Computed values

Hf2Co (space group I4/mcm) by hybrid DFT (HSE06) => lowest optical phonon at the zone centre (negative if imaginary) 73.88 cm⁻¹
monoclinic ordered Cd₀.₇₅Hg₀.₂₅Se₀.₅S₀.₂₅Te₀.₂₅ (space group Cm) by SOGGA11 => energy of formation -0.48 eV per atom
orthorhombic ordered Zr₁.₅Ti₀.₅N (space group Amm2) by DFT (r2SCAN) => volume 15.2 Å³ per atom
trigonal ordered Hg₀.₃₇₅Zn₀.₆₂₅S₀.₆₂₅Se₀.₃₇₅ (space group P3m1), +2.4% (0001) biaxial strain by DFT (r2SCAN) (remark: without LO-TO splitting) => top optical phonon 325 cm⁻¹
rhombohedral CsClF₆ (space group R-3) by DFT (LDA) => hole mass (harmonic mean over directions) 3.039 m_e
InN (space group F-43m), +1.2% biaxial strain in the (001) plane by DFT (LDA) => energy relative to the unstrained cell 1.734 meV/atom, mean in-plane stress, positive in tension 1.594 GPa
tetragonal GaGe₂Bi (space group I-42d) by hybrid DFT (HSE06) => calculated band gap 0.00 eV
Rb4CsH5 (space group R-3m) by PET-MAD-S 1.6 (machine-learned potential) => lowest optical phonon at the zone centre (negative if imaginary) 32.24 cm⁻¹
Hf2ZnNi3Al2 (space group P-4m2) by DFT (PBEsol) (remark: without LO-TO splitting) => top optical phonon 297 cm⁻¹
tetragonal RhCo₂Sn (space group P4/mmm) by optB88-vdW => energy of formation 0.03 eV per atom
Rb2TiBrCl5 (space group I4mm) by MS1 => energy of mixing from Rb2TiBr6 and Rb2TiCl6 in the Fm-3m structure 2.157 meV/atom
MoPt2-type WPt₂, +1% (001) biaxial strain by EAM (force field) => volume 16.2 Å³ per atom
MgSc2Ni (space group P4/mmm) by hybrid DFT (HSE06) => lowest optical phonon at the zone centre (negative if imaginary) 131.4 cm⁻¹
half-Heusler HfCoBi (space group F-43m) by DFT (LDA) => Poisson's ratio (Hill average) 0.280, longitudinal speed of sound in a polycrystal 4.353 km/s, transverse speed of sound in a polycrystal 2.408 km/s, elastic Debye temperature 302.1 K
RuCoPbO6 (space group P312) by hybrid DFT (HSE06) (remark: doubtful) => energy of formation -0.95 eV per atom
Sc3Pb (space group Pm-3m) by hybrid DFT (HSE06) => lowest optical phonon at the zone centre (negative if imaginary) 119.2 cm⁻¹
tetragonal Gd₃ZrO (space group P-4m2) by DFT (r2SCAN) => energy of formation -1.12 eV per atom
rhombohedral ordered Mg₀.₂Zn₀.₈Se (space group R-3m) by SevenNet-0 (machine-learned potential) (remark: without LO-TO splitting) => top optical phonon 263 cm⁻¹
Al2S2BrI (space group Pmm2) by r2SCAN+D4 => static permittivity 9.4
monoclinic MnNi₂ (space group C2/m) by r2SCAN+rVV10 (remark: not the ground state) => density of states within about 0.2 eV of the Fermi level 0.498 states/eV per atom, spin polarisation near the Fermi level -38.35 %, largest spin moment on one atom 3.637 μB
ScIn2AlN4 (space group I-4) by MACE-MPA-0 (machine-learned potential) => elastic constant C44 71.15 GPa, Poisson's ratio (Hill average) 0.317, longitudinal speed of sound in a polycrystal 6.125 km/s, transverse speed of sound in a polycrystal 3.171 km/s, elastic Debye temperature 436.4 K
tetragonal LaFe₂In₂B (space group P4/mmm) by DFT (r2SCAN) => energy of formation -0.01 eV per atom
tetragonal TaMo₄ (space group I4/m), +1.2% (001) biaxial strain by DFT (PBEsol) (remark: without LO-TO splitting) => top optical phonon 253 cm⁻¹
tetragonal Mg₂PbSiSb₄ (space group I-4) by PET-OMat-S (machine-learned potential) => shear modulus (Hill average) 14.88 GPa, Young's modulus (Hill average) 39.29 GPa, elastic constant C11 48.91 GPa, elastic constant C12 30.92 GPa, elastic constant C13 29.96 GPa, elastic constant C33 48.15 GPa
tetragonal Hf₃VPt₄ (space group I4mm) by DFT (PBEsol) => volume 17.1 Å³ per atom
trigonal ZrReSeTe₃ (space group P3m1) by rVV10 (remark: without LO-TO splitting) => top optical phonon 241 cm⁻¹
monoclinic ordered MgCl₀.₅I₁.₅ (space group Pm) by rVV10 => calculated band gap 3.04 eV
BaSr3SSe3 (space group Pmmm) by DFT (PBEsol) => energy of formation -2.09 eV per atom
ZnAg (space group R-3m) by RPA@r2SCAN => energy of formation -0.05 eV per atom [lab value: ZnAg (phase not stated): formation enthalpy = -14.2 kJ/mol (298 K)]
tetragonal LaPtIn₃ (space group I4mm) by r2SCAN+D3(BJ)-ATM+SOC => volume 24.5 Å³ per atom
monoclinic Ga₃AlPN₃ (space group Pm) by DFT (r2SCAN) => density 4.919 g/cm³, mean distance to the nearest neighbour 1.985 Å, lattice constant a 4.649 Å, lattice constant b 3.325 Å, lattice constant c 6.751 Å, β of the conventional cell 90.52 °
tetragonal La₂Zn₂PSbO₂ (space group P4mm), uniaxially strained by +3% along [100] by DFT (LDA) => energy relative to the unstrained cell 6.583 meV/atom, uniaxial stress, positive in tension 3.733 GPa